Within HSE06 hybrid DFT, Rb4KNaAs2 [P-6m2] (on the lattice of Rb4KNaSb2) is found to have a theoretical bandgap energy of 0.23 eV.

Within HSEsol, Ge2 Ti2 W1 [P4/mbm] is found to have a theoretical bandgap energy of 0.00 eV.

Within HSE12s, Au3 Ca4 Sb1 [I4/mmm] is found to have a theoretical bandgap energy of 0.00 eV.

Within SCAN, In4PAsSb2 [Aem2] is found to have a theoretical bandgap energy of 0.00 eV.